{"formula": "CaAu2SiS4", "sg": "I222", "xc": "PET-MAD-S 1.6 (machine-learned potential)", "cell volume per atom [A^3/atom]": 23.5}
{"formula": "CsMg₃ZnPAs₂", "sg": "Pmm2, No. 25", "case": "-1% equibiaxial strain in (010)", "xc": "GW (G0W0@r2SCAN)", "calculated energy band gap [eV]": 1.90}
{"formula": "Hf2InO", "sg": "P63/mmc", "xc": "DFT (r2SCAN)", "cell volume per atom [A^3/atom]": 16.5}
{"formula": "Ba₂CuBr₆", "sg": "I4/mmm, No. 139", "xc": "DFT (r2SCAN)", "density ρ [g/cm³]": 5.029, "average nearest-neighbor distance ⟨dNN⟩ [Å]": 2.861, "cell parameter a [Å]": 5.265, "c-axis length [Å]": 19.48, "mean first-shell distance at the Br site [Å]": 3.363}
{"formula": "LaInSe₂", "sg": "R3m, No. 160", "xc": "RPA@r2SCAN", "E_form [eV atom⁻¹]": -1.44}
{"formula": "MgCdS2", "sg": "P3m1", "xc": "hybrid DFT (HSE06)", "cell volume per atom [A^3/atom]": 24.1}
{"formula": "ilmenite-type MgSnO₃", "sg": "R3̄, No. 148", "xc": "DFT (r2SCAN)", "C33 [GPa]": 249.7, "C44 [GPa]": 78.30, "Voigt-Reuss-Hill Poisson ratio ν_VRH": 0.275, "longitudinal wave speed cL in a polycrystal [km/s]": 7.015, "speed of sound (shear waves, polycrystal) [km/s]": 3.908, "Debye temperature derived from elastic moduli [K]": 577.6}
{"formula": "cubic BaZrO₃", "case": "-3% equibiaxial strain in (110)", "xc": "DFT (LDA)", "directionally averaged hole effective mass (harmonic mean) [mₑ]": 1.226}
{"formula": "Hg3BeSTe3", "sg": "R3m", "xc": "DFT (r2SCAN)", "Voigt–Reuss–Hill shear modulus [GPa]": 15.28, "Hill-averaged Young's modulus [GPa]": 41.32, "C11 [GPa]": 67.23, "C12 [GPa]": 33.56, "C13 [GPa]": 33.16, "C33 [GPa]": 89.16}
{"formula": "PbMgPF", "sg": "P4/nmm", "xc": "GLLB-SC", "electron effective mass m* [mₑ]": 0.42}
{"formula": "Sc3Au2Zn", "sg": "P4/mmm", "xc": "DFT-PBEsol", "remark": "without LO-TO splitting", "highest optical phonon frequency at Γ [cm⁻¹]": 235}
{"formula": "TiTcNiAl", "sg": "F4̄3m, No. 216", "xc": "sX-LDA", "calculated energy band gap [eV]": 0.00}
{"formula": "PdSe", "sg": "P6₃/mmc, No. 194", "xc": "DFT (LDA)", "density of states within about 0.2 eV of the Fermi energy [states/eV per atom]": 0.475, "average vF [10⁵ m/s]": 4.765}
{"formula": "SnPt₄S₁₀", "sg": "C2/m, No. 12", "case": "at p = 1.5 GPa", "xc": "r2SCAN+D3(BJ)", "cell parameter a [Å]": 21.11, "b-axis lattice constant [Å]": 3.565, "c-axis length [Å]": 8.051, "density ρ [g/cm³]": 7.149, "average nearest-neighbor distance ⟨dNN⟩ [Å]": 2.393, "shortest bond length from S to its first coordination sphere [Å]": 2.379}
{"formula": "Al₆Se₅S", "sg": "P3m1, No. 156", "case": "at p = 1.5 GPa", "xc": "rev-vdW-DF2", "calculated energy band gap [eV]": 0.99}
{"formula": "Y₂NiZn", "sg": "P4/mmm, No. 123", "xc": "hybrid DFT (HSE06)", "density of states within about 0.2 eV of the Fermi energy [states/eV per atom]": 0.545, "average vF [10⁵ m/s]": 4.885, "Voigt–Reuss–Hill shear modulus [GPa]": 32.72, "Hill-averaged Young's modulus [GPa]": 85.29, "C11 [GPa]": 122.3, "C12 [GPa]": 49.44}
{"formula": "Hf2N2Se", "sg": "P-3m1", "xc": "DFT (r2SCAN)", "cell volume per atom [A^3/atom]": 14.9}
{"formula": "CuGaP₂Se₆", "sg": "P3̄1c, No. 163", "case": "lattice parameters set to AgGaP₂Se₆ values", "xc": "HSE06+D3", "average nearest-neighbor distance ⟨dNN⟩ [Å]": 2.296, "⟨dNN⟩ (Cu site, 6-fold coordination) [Å]": 2.739}
{"formula": "chalcopyrite ZnSnP₂", "case": "+2% equibiaxial strain in (110)", "xc": "PET-OMAD-S (machine-learned potential)", "strain energy per atom [meV/atom]": 7.717, "mean in-plane stress (negative in compression) [GPa]": 2.726}
{"formula": "ZrTi₂Nb₆", "sg": "C2/m, No. 12", "xc": "DFT-PBEsol", "lowest q = 0 optical phonon frequency ν_opt (minus sign if imaginary) [cm⁻¹]": 94.84}
{"formula": "CsCoBr3", "sg": "Pm-3m", "xc": "PET-OMat-S (machine-learned potential)", "remark": "not the ground state", "Voigt–Reuss–Hill shear modulus [GPa]": 12.12, "Hill-averaged Young's modulus [GPa]": 31.69, "maximum zone-centre phonon frequency ω_max of the modelled cell [cm⁻¹]": 157.2, "Voigt-Reuss-Hill Poisson ratio ν_VRH": 0.307}
{"formula": "β-NaFeO2-type MgSiN₂", "case": "at p = 4 GPa", "xc": "hybrid DFT (HSE06)", "cell volume per atom [A^3/atom]": 10.3}
{"formula": "In₂Al₅As₄Bi₃", "sg": "R3m, No. 160", "xc": "PET-OMat-S (machine-learned potential)", "C44 [GPa]": 19.20, "Voigt-Reuss-Hill Poisson ratio ν_VRH": 0.304, "longitudinal wave speed cL in a polycrystal [km/s]": 3.726, "speed of sound (shear waves, polycrystal) [km/s]": 1.976, "Debye temperature derived from elastic moduli [K]": 213.6}
{"formula": "MgYRh₂Si₂", "sg": "P3̄m1, No. 164", "xc": "hybrid DFT (HSE06)", "remark": "without LO-TO splitting", "highest optical phonon frequency at Γ [cm⁻¹]": 379}